Crystal; Symmetry; Theory; Density of states within about 0.2 eV of the Fermi level [states/eV per atom]; Spin polarisation near the Fermi level [%]; Largest spin moment on one atom [μB]
Mn2Ge; P63/mmc; optPBE-vdW; 0.964; -18.38; 2.148